First-principles data

Ti2Co, (001) film, about 10 Å thick ({100} on the underlying cubic axes) / r²SCAN / density of states within about 0.2 eV of the Fermi level 1.235 states/eV per atom / spin polarisation near the Fermi level 61.34 % / largest spin moment on one atom 1.070 μB
AgAuSn (F-43m), (110) surface, 6.8 Å film / HSE06 / density of states within about 0.2 eV of the Fermi level 0.387 states/eV per atom
La2CuSi (R3m), (11-20) surface, 6.3 Å film / HISS / density of states within about 0.2 eV of the Fermi level 0.644 states/eV per atom
Ge₂Pd₇Sn (I4/mmm) / r2SCAN+SOC / density of states within about 0.2 eV of the Fermi level 0.350 states/eV per atom
AlCo₂Ru, (110) film, about 8 Å thick / HSEsol / density of states within about 0.2 eV of the Fermi level 0.394 states/eV per atom / spin polarisation near the Fermi level -19.59 % / largest spin moment on one atom 1.991 μB
GaMg₃ (P6̄m2), (112̄0) surface plane, 9.5 Å film / r²SCAN (remark: doubtful) / density of states within about 0.2 eV of the Fermi level 0.401 states/eV per atom
Sc₇Y₃, (100) film, about 8 Å thick ({110} on the underlying cubic axes), with Hf for the outermost Sc / GGA-PBEsol / density of states within about 0.2 eV of the Fermi level 1.726 states/eV per atom
AuInY (P6̄2m) / MVS (remark: doubtful) / density of states within about 0.2 eV of the Fermi level 0.342 states/eV per atom
Ni3Te2Se4 (C2/m), (110) surface, 7.2 Å film / HSEsol / density of states within about 0.2 eV of the Fermi level 0.341 states/eV per atom
Fe₃Mn₂ (C2/m), (100) surface plane, 5.7 Å film / LDA / density of states within about 0.2 eV of the Fermi level 1.446 states/eV per atom / spin polarisation near the Fermi level 22.73 % / largest spin moment on one atom 2.934 μB
TaPt2 (Immm), (010) surface, 9.8 Å film / vdW-DF-cx / density of states within about 0.2 eV of the Fermi level 0.782 states/eV per atom
AuGaMg₆, (100) film, about 7 Å thick ({110} on the underlying tetragonal axes), with Li for the outermost Mg / HSE06 / density of states within about 0.2 eV of the Fermi level 0.362 states/eV per atom
SbSc₂Te (R3̄m), (112̄0) surface plane, 4.1 Å film / TASK / density of states within about 0.2 eV of the Fermi level 0.737 states/eV per atom
MnTe₂ (P3̄m1), sheet, 1 layer / LDA (VWN) / density of states within about 0.2 eV of the Fermi level 0.656 states/eV per atom / spin polarisation near the Fermi level -31.16 % / largest spin moment on one atom 2.924 μB
Au3In3Sn2, (110) film, about 10 Å thick ({110} on the underlying tetragonal axes), with Ag for the outermost In / OFR2 / density of states within about 0.2 eV of the Fermi level 0.329 states/eV per atom
CsS₃V (P1̄) / LDA / density of states within about 0.2 eV of the Fermi level 0.472 states/eV per atom / spin polarisation near the Fermi level -19.01 % / largest spin moment on one atom 0.237 μB